[DFT-r2SCAN] Ca3Pd2 in R-3, species: O2: exothermicity of the O2 uptake reaction = 12.02 eV per molecule, first-step gravimetric O2 capacity = 4.8 %
[DFT-r2SCAN] B1 hafnium nitride, species: O2: exothermicity of the O2 uptake reaction = 9.43 eV per molecule, first-step gravimetric O2 capacity = 1.8 %
[DFT-r2SCAN] ordered Hf0.5Ti0.5B2 in P6/mmm, species: O2: exothermicity of the O2 uptake reaction = 8.53 eV per molecule, first-step gravimetric O2 capacity = 13.8 %
[DFT-r2SCAN] Li2IrGa in F-43m, species: O2: exothermicity of the O2 uptake reaction = 11.03 eV per molecule, first-step gravimetric O2 capacity = 1.5 %
[DFT-r2SCAN] ScHfN2 in R-3m, species: O2: exothermicity of the O2 uptake reaction = 9.18 eV per molecule, first-step gravimetric O2 capacity = 1.3 %
[DFT-r2SCAN] FeCo10B3 in Fm-3m, species: O2: exothermicity of the O2 uptake reaction = 7.71 eV per molecule, first-step gravimetric O2 capacity = 10.6 %